First-principles data

bare Ru(0001), C atom (bonded to 3 H and N; one of 6 alike) of intact adsorbed ZrCp(NMe2)3, coverage 0.99 per nm² by r2SCAN on r2SCAN+rVV10 geometries (remark: partly dissociated, with a bond stretched by over 18%) => range of initial-state C 1s core-level shifts among like atoms (max − min) 0.56 eV